Li2TaNbO6 (R-3), -1.5% biaxial strain in the (0001) plane / MACE-MPA-0 (machine-learned potential) / lowest optical phonon at the zone centre (negative if imaginary): -112.6 cm⁻¹
Cd4Be2S3Se3 (P3m1, No. 156) / MACE-MPA-0 (machine-learned potential) / lowest optical phonon at the zone centre (negative if imaginary): 26.51 cm⁻¹
InSbSe2Te (R3m, No. 160) / LDA / lowest optical phonon at the zone centre (negative if imaginary): 47.51 cm⁻¹
LiBeAs (P4/nmm), -1% uniaxial strain along [100] / PET-OMat-S (machine-learned potential) / lowest optical phonon at the zone centre (negative if imaginary): 119.8 cm⁻¹
Pb2SiN2Cl2 (C2/m, No. 12) / PBE / lowest optical phonon at the zone centre (negative if imaginary): -193.0 cm⁻¹ / mean electronic relative permittivity: 5.201 / long-wavelength refractive index (mean over directions): 2.280
ordered AlSb0.75As0.25 (Amm2, No. 38), (001) in-plane biaxial strain of +1.6% / PBE / lowest optical phonon at the zone centre (negative if imaginary): 53.41 cm⁻¹
anti-K2NiF4-type Ca4Sb2O / r2SCAN / lowest optical phonon at the zone centre (negative if imaginary): 79.51 cm⁻¹
RhCu3Al8 (C2, No. 5) / MACE-MPA-0 (machine-learned potential) / lowest optical phonon at the zone centre (negative if imaginary): 91.88 cm⁻¹